First-principles data

We ran DFT (r2SCAN) on a H interstitial defect in beta-silicon nitride (space group P6₃/m, no. 176) (charge -1, Cs symmetry, local vibrational mode: the 2nd highest of 3) and found that its mode frequency (harmonic) is 1806 cm^-1 and its harmonic LVM frequency ω after D-for-H substitution at the defect is 1317 cm^-1. We ran optB88-vdW//r²SCAN+rVV10 on the reaction SiH2I2 → SiH2I* + I* at a full inhibitor layer of aniline (bound by aniline → C6H6N* + ½ H2; 5.4 per nm²) on clean Cu(111) surface (in-plane cell area 1.48 nm²) (remark: not checked against measurements; from a constrained structure, not a true saddle) and found that its saddle-point energy relative to the isolated reactants is 2.99 eV and its surface reaction barrier starting from the adsorbed state is 3.43 eV. When the reaction [C6H13S]* + Hf(NMe2)4 → NMe2* + [C6H13S]Hf(NMe2)3 (Hf(NMe2)4 = tetrakis(dimethylamido)hafnium) at a full inhibitor layer of hexanethiol (bound by HexSH + OH* → C6H13S* + H2O; 4.2 per nm²), less one molecule per cell, on amorphous HfO₂ with 6.7 OH per 100 Å² of surface (cell footprint 1.19 nm², gas pressure set to 10 Pa) is calculated with transition-state theory on ωB97M-V//r²SCAN+rVV10 (remark: not checked against measurements; from a constrained structure, not a true saddle; one patch of a glass that a learned potential made; the constraint may raise the top; with estimated vibrations), the Arrhenius Ea of the reaction from the adsorbed state at 250 °C is 0.80 eV, the log k (base 10, k in s⁻¹) for the surface reaction from the adsorbed state at 250 °C is 1.9 and the log10 of the fraction of impinging molecules that react at 250 °C is -9.5. When an O atom (neighbours Zn at 1.94 Å (which has 4 O), Zn at 2.05 Å (4 O), In at 2.11 Å (4 O), In at 2.41 Å (6 O)) in low-density non-crystalline InGaZnO₄ (mass density 5.24 g/cm³) (defect-free, melt-quenched sample 4, broadened by 1 eV, energy scale aligned to the experimental peak of ZnO) is calculated with LAK with a full core hole on r²SCAN geometries (remark: such values missed their lab check; a learned potential made the glass), the oxygen K-edge photoabsorption onset (defined by σ reaching 0.25 Mb) is 531.64 eV, the O K-edge XAS centroid (528–548 eV) is 538.04 eV, the photon energy of the 1st of 3 absorption maxima at the oxygen K edge is 534.1 eV, the hν at the 2nd of 3 O K-edge absorption maxima is 535.9 eV and the position of the 3rd of 3 oxygen K-edge X-ray absorption peaks is 543.1 eV. We ran r²SCAN+rVV10 on individual Na atom on a free-standing 1H-WSe₂ monolayer in which O occupies one Se site of the upper Se plane (adsorbed from above) and found that its net atomic charge of Na from Bader analysis is 0.92 e, its nearest-neighbor Na–O distance is 2.19 angstrom, its nearest-neighbor Na–Se distance is 3.06 angstrom and its nearest-neighbor Na–W distance is 3.37 angstrom. When interstitial Al in tetragonal titanium trialuminide (space group I4/mmm, no. 139) (Strukturbericht D0_22) is calculated with DFT (r2SCAN) (remark: this method missed its lab check on diffusion in compounds), the migration barrier in the basal plane is 1.15 eV, the Q⊥c (formation plus migration), stoichiometric crystal at 300 °C is 3.40 eV, the migration energy along the c axis is 1.63 eV and the defect formation energy plus migration barrier along the c axis, stoichiometric crystal at 300 °C is 3.89 eV. When CH₂CHCH on Al/Ni-terminated NiAl(110) is calculated with rev-vdW-DF2, the q_Bader(ads) is -1.40 e, the change in work function due to adsorption of one adsorbate per 0.94 nm² is -0.48 eV and the highest harmonic vibrational frequency of the adsorbate is 3010 cm^-1. We ran PBE0-D3(BJ)//ωB97X-D3(BJ) on the gas-phase dissociative electron attachment e⁻ + NbEtF4 → NbEtF3⁻ + F (remark: not checked against measurements; a ground state's spin is unsure) and found that its minimum energy thermochemically required for the reaction at 0 K is 4.46 eV. When the gas-phase reaction MoO2Br2 + cyclo[NHSiH2NHSiH2] → MoO(cyclo[NSiH2NHSiH2])(OH)Br2 (second reactant: a molecular model of a silazane ring of two Si; surface modeled: silicon nitride) is calculated with transition-state theory with Eckart tunneling on r²SCAN-D4//ωB97X-D3(BJ) (remark: not checked against measurements; a structure keeps a stray imaginary mode), the log₁₀ of the second-order rate constant (cm³ molecule⁻¹ s⁻¹) in the infinite-pressure limit at 100 °C is -27.0, the log₁₀ of the second-order rate constant (cm³ molecule⁻¹ s⁻¹) in the infinite-pressure limit at 200 °C is -24.7, the log₁₀ of the second-order rate constant (cm³ molecule⁻¹ s⁻¹) in the infinite-pressure limit at 300 °C is -23.1 and the log₁₀ of the second-order rate constant (cm³ molecule⁻¹ s⁻¹) in the infinite-pressure limit at 400 °C is -21.9. When the O vacancy in alpha-beryllium oxide (q = -2) is calculated with DFT (r2SCAN) (remark: such values missed their lab check, which had only other elements), the initial-state Be 1s core-level shift (CLS) in binding energy vs. pristine bulk, mean over 2 atoms 1.2 Å from the defect centre is -1.57 eV, the initial-state Be 1s BE shift vs. pristine bulk (one atom, 1.6 Å from defect center) is -1.23 eV, the initial-state Be 1s BE shift vs. pristine bulk (one atom, 1.7 Å from defect center) is -2.23 eV and the initial-state Be 1s BE shift vs. pristine bulk (one atom, 2.1 Å from defect center) is -2.59 eV. When one As atom replacing one Si atom 0.5 Å under the Si-terminated (112) face of MoSi₂ in its tetragonal form is calculated with BEEF-vdW on rescaled rev-vdW-DF2 geometries (remark: the same calculation in rev-vdW-DF2 missed its lab check on pure metals), the substitutional impurity formation energy (μ_As set by gaseous AsH₃ minus 3/2 H₂, μ_Si by bulk solid Si) is -1.01 eV and the segregation energy E_seg with respect to the same type of site at a depth of 4.4 Å (negative if this site is favoured) is -1.02 eV. When the gas-phase dissociative ionization e⁻ + SbMe2(NHMe) → SbMe2 + NHMe⁺ (rearranged) + 2 e⁻ is calculated with r²SCAN-D4//ωB97X-D3(BJ) (remark: not checked against measurements), the minimum energy thermochemically required for the reaction at 0 K is 8.45 eV. When monoclinic (P21/c) ZrO2 (clamped to the polar phase's (001) plane at -2% biaxial strain, in its own lowest orientation) is calculated with DFT (LDA) (remark: not checked against measurements), the pseudocubic short-axis length is 4.916 angstrom, the intermediate pseudocubic lattice parameter is 5.109 angstrom and the max(apc, bpc, cpc) is 5.320 angstrom. When Zn-doped m-Hf₀.₅Zr₀.₅O₂ (P21/c), 9.38 cat% Zn, with 4.69% compensating O vacancies (fully relaxed, single Zr₁₅Hf₁₄Zn₃O₆₁ SQS) is calculated with DFT (PBEsol) (remark: not checked against measurements), the mean high-frequency relative permittivity is 4.99. When a Zn atom (bonded to 5 O; 2.62 Å from the defect) at an O vacancy holding one H (charge +1; as H on metal; the missing O was bonded to 2 In and 1 Ga; nearest metals In at 2.1 Å, In at 2.4 Å, Zn at 2.6 Å, Ga at 2.7 Å and Zn at 3.1 Å) in amorphous In-Ga-Zn oxide (In:Ga:Zn = 2:1:1) is calculated with DFT (r2SCAN) (remark: not checked against measurements; a learned potential made the glass; without the cell's charged background, about 0.2 eV higher per unit of positive charge; with the core hole its sign may differ), the Zn 1s BE shift (initial state only) vs. mean Zn BE of the defect-free film is 0.30 eV and the Zn 1s binding energy shift in the initial-state approximation, relative to the same atom without the defect is 0.13 eV. When the dipolar dissociation (DD) channel e⁻ + BCl(OH₂) → Cl⁻ + [B(OH₂)]⁺ + e⁻ (gas phase) is calculated with PBE0-D3(BJ)//ωB97X-D3(BJ) (remark: not checked against measurements), the minimum energy thermochemically required for the reaction at 0 K is 7.92 eV. We ran DFT (PBEsol) on Re impurity at the bcc-Mo Σ13(431)[1̄11] STGB (solute coverage of one atom per 1.01 nm²) (remark: only its sign in r2SCAN was checked against measurements) and found that its ΔW_sep per solute atom (Rice-Wang), as-cleaved solute site, negative for embrittlement is 0.39 eV. We ran harmonic transition-state theory on rev-vdW-DF2 on the reaction Ti(HCl)NCl3* → TiNCl3* + HCl* on N/Ti-terminated TiN(100) (remark: this method missed its lab check on barriers; freeing the products takes more than this barrier; only an estimate, as no saddle converged; a reactant or product has no intact minimum) and found that its log10 k_fwd (s⁻¹) at 200 °C is 10.4, its log10 k_fwd (s⁻¹) at 300 °C is 10.8 and its log10 k_fwd (s⁻¹) at 400 °C is 11.0. We ran r²SCAN+rVV10 on the reaction O-H* + Ru(chd)(CO)3 → O-Ru(CO)3(chd·H)* (Ru(chd)(CO)3 = tricarbonyl(1,3-cyclohexadiene)ruthenium) at a full inhibitor layer of butylphosphonic acid (bound by BuPO3H2 + OH* → PC4H10O3* + H2O; 3.4 per nm²), less one molecule per cell, on amorphous SiO2 with 4.1 OH per nm² (1.45 nm² cell) (remark: one patch of a glass that a learned potential made; the slab has a lower form) and found that its Bader net atomic charge of the reacting O at the saddle point is -1.50 e, its Bader net atomic charge of the reacting H at the saddle point is 0.33 e, its Bader net atomic charge of the reacting Ru at the saddle point is 0.97 e and its Bader net atomic charge of the reacting C at the saddle point is -0.23 e. When a P atom (bonded to 3 O) of gaseous triethoxyphosphine (P(OEt)3) (isolated molecule) is calculated with PBEsol ΔSCF on r²SCAN+rVV10 geometries, the P 2p3/2 photoelectron peak position on a vacuum-referenced binding-energy scale calibrated with one experimental line is 137.82 eV and the ΔEB(P 2p3/2) relative to P bound to 3 H in PH₃(g) is 0.78 eV. When substitutional Mo at the Si site 2.6 Å below the Si-terminated (011) surface of MnP-type RhSi (lattice parameters b < a < c) is calculated with BEEF-vdW on rescaled rev-vdW-DF2 geometries (remark: the same calculation in rev-vdW-DF2 missed its lab check on pure metals), the substitution energy of Mo for Si relative to bulk Mo and bulk Si is 2.82 eV. We ran transition-state theory on r²SCAN+rVV10 on the reaction SiH3Me → SiH2Me* + H* (opening one of the surface's Si-Si bonds; SiH3Me = methylsilane) on H-terminated Si(110) (one H per top-layer Si atom) (cell footprint 1.25 nm², gas pressure set to 10 Pa) (remark: this method missed its lab check on sticking probabilities; the product can fall back, so it assumes a further step that takes 1 s; with estimated vibrations) and found that its log10(net TOF / s⁻¹) at 150 °C, without competing reactions is -27.1, its log10(net TOF / s⁻¹) at 250 °C, without competing reactions is -21.7, its log10(net TOF / s⁻¹) at 350 °C, without competing reactions is -19.4 and its log10(net TOF / s⁻¹) at 450 °C, without competing reactions is -18.3. When the N_C substitutional defect at a (0001) double Shockley SF (DSSF) with (6,2) stacking in hexagonal silicon carbide (space group P6₃mc, no. 186) (4H polytype, Zhdanov notation read toward the Si face, charge state +1, relative to its bulk h site on the lower-energy side of the polar fault) is calculated with r²SCAN (VASP) (remark: not checked against measurements; uncertain by about 0.01 eV from the potential step across the fault), the site energy ΔE in a cubic stacking environment, 0.9 Å from the centre of the planar defect towards the cation-terminated face is 0.157 eV, the site energy at 1.6 Å from the fault center toward the anion face (cubic stacking) is 0.094 eV, the site energy ΔE in a cubic stacking environment, 3.5 Å from the centre of the planar defect towards the cation-terminated face is 0.222 eV, the site energy at 4.1 Å from the fault center toward the anion face (cubic stacking) is 0.039 eV and the site energy at 14.2 Å from the fault center toward the anion face (cubic stacking) is 0.057 eV. We ran DFT (PBEsol) on wurtzite AlN alloyed with Ca and Hf at 4.17% and 4.17% of the cation sites, respectively (fully relaxed, single Al₄₄Ca₂Hf₂N₄₈ SQS) (remark: the same calculation in r2SCAN+rVV10 missed its lab check) and found that its εxx^∞ (x ⊥ c) is 4.77 and its high-frequency dielectric constant parallel to the c axis is 5.02.